Computed values

When sigma-nickel(II) pyrophosphate [P2₁/c, monoclinic] is calculated with r2SCAN+U, the shear modulus μ is 73 GPa and the elastic modulus is 186 GPa.
When Cu₂CdSnTe₂S₂ [C2, monoclinic] is calculated with r2SCAN+rVV10, quasi-harmonic to first order, the r2SCAN-calculated average linear thermal expansivity at T = 300 K is 8.3 10⁻⁶/K, the r²SCAN mean coefficient of linear thermal expansion (CLTE) between 300 and 1000 K is 8.9 10⁻⁶/K, the thermodynamic Gruneisen parameter γth at T = 300 K from the r2SCAN meta-GGA is 0.97 and the αV BT (300 K, r²SCAN) is 1.52 MPa/K.